Computed values

Within r²SCAN+U, V<sub>4</sub>O<sub>3</sub>F<sub>9</sub> (P1) is found to have an electron density-of-states effective mass of 12 m0, an effective conduction band density of states (300 K) of 1e+21 per cm³, a gap to the next-higher conduction band in the same spin channel of 0.05 eV, a separation between the spin-up and spin-down conduction band minima of 0.79 eV, a hole effective mass of 4.3 m0 and a hole density-of-states effective mass of 7.9 m0.

Ca<sub>4</sub>SiP<sub>4</sub> (P-43n) was studied in r2SCAN meta-GGA, where its electron density-of-states effective mass equals 1.7 m0, its effective conduction band density of states (300 K) equals 5.4e+19 per cm³, its E<sub>CB2</sub> − E<sub>CB1</sub> equals 0.00 eV, its hole effective mass equals 1.3 m0, its hole density-of-states effective mass equals 2.3 m0 and its VB effective density of states at 300 K equals 8.9e+19 per cm³.

Within r2SCAN meta-GGA, Gd<sub>4</sub>Hf<sub>3</sub>O<sub>12</sub> (P-1) is found to have an electron density-of-states effective mass of 5.0 m0, an effective conduction band density of states (300 K) of 2.8e+20 per cm³, a gap to the next-higher conduction band in the same spin channel of 0.04 eV, a hole effective mass of 6.9 m0, a hole density-of-states effective mass of 7.1 m0 and a VB effective density of states at 300 K of 4.8e+20 per cm³.

Within r²SCAN+U, MgTiSn(PO<sub>4</sub>)<sub>3</sub> (R3c) is found to have an electron density-of-states effective mass of 0.54 m0, an effective conduction band density of states (300 K) of 9.9e+18 per cm³, a gap to the next-higher conduction band in the same spin channel of 0.32 eV, a separation between the spin-up and spin-down conduction band minima of 0.00 eV, a hole effective mass of 47 m0 and a hole density-of-states effective mass of 12 m0.

Within r²SCAN+rVV10, K<sub>2</sub>BaCeBr<sub>8</sub> (Pmmm) is found to have an electron density-of-states effective mass of 15 m0, an effective conduction band density of states (300 K) of 1.4e+21 per cm³, an E<sub>CB2</sub> − E<sub>CB1</sub> of 0.00 eV, a hole effective mass of 1.2 m0, a hole density-of-states effective mass of 1.5 m0 and a VB effective density of states at 300 K of 4.5e+19 per cm³.

AgCrS2 (R3m) was studied in r2SCAN meta-GGA, where its electron density-of-states effective mass equals 2.5 m0, its effective conduction band density of states (300 K) equals 9.9e+19 per cm³, its gap to the next-higher conduction band in the same spin channel equals 0.45 eV, its hole effective mass equals 2.1 m0, its hole density-of-states effective mass equals 2.9 m0 and its VB effective density of states at 300 K equals 1.2e+20 per cm³.

Within r2SCAN meta-GGA, AlGeP (P3m1) is found to have an electron density-of-states effective mass of 1.3 m0, an effective conduction band density of states (300 K) of 3.5e+19 per cm³, an E<sub>CB2</sub> − E<sub>CB1</sub> of 0.39 eV, a hole effective mass of 0.39 m0, a hole density-of-states effective mass of 1.1 m0 and a VB effective density of states at 300 K of 2.8e+19 per cm³.

Within r2SCAN meta-GGA, monoclinic dibarium magnesium disilicate is found to have an electron density-of-states effective mass of 0.47 m0, an effective conduction band density of states (300 K) of 8e+18 per cm³, an E<sub>CB2</sub> − E<sub>CB1</sub> of 0.73 eV, a hole effective mass of 5.1 m0, a hole density-of-states effective mass of 6.4 m0 and a VB effective density of states at 300 K of 4.1e+20 per cm³.

Sr2CuF6 (Cmce) was studied in r2SCAN meta-GGA, where its electron density-of-states effective mass equals 26 m0, its effective conduction band density of states (300 K) equals 3.2e+21 per cm³, its gap to the next-higher conduction band in the same spin channel equals 0.00 eV, its separation between the spin-up and spin-down conduction band minima equals 2.88 eV, its hole density-of-states effective mass equals 21 m0 and its VB effective density of states at 300 K equals 2.5e+21 per cm³.

Within r²SCAN+U, NiPaIrO<sub>6</sub> (P4<sub>2</sub>nm) is found to have an electron density-of-states effective mass of 15 m0, an effective conduction band density of states (300 K) of 1.5e+21 per cm³, a gap to the next-higher conduction band in the same spin channel of 0.00 eV, a hole effective mass of 3.9 m0, a hole density-of-states effective mass of 10 m0 and a VB effective density of states at 300 K of 8.3e+20 per cm³.

Within r²SCAN+rVV10, C17H13ClFNO3 (P-1) is found to have an electron density-of-states effective mass of 9.5 m0, an effective conduction band density of states (300 K) of 7.4e+20 per cm³, an E<sub>CB2</sub> − E<sub>CB1</sub> of 0.04 eV, a hole effective mass of 13 m0, a hole density-of-states effective mass of 7.6 m0 and a VB effective density of states at 300 K of 5.3e+20 per cm³.

C<sub>12</sub>H<sub>8</sub>CdN<sub>8</sub> (C2/c) was studied in r²SCAN+rVV10, where its electron density-of-states effective mass equals 11 m0, its effective conduction band density of states (300 K) equals 9.5e+20 per cm³, its E<sub>CB2</sub> − E<sub>CB1</sub> equals 0.06 eV, its hole effective mass equals 6.7 m0, its hole density-of-states effective mass equals 7.5 m0 and its VB effective density of states at 300 K equals 5.2e+20 per cm³.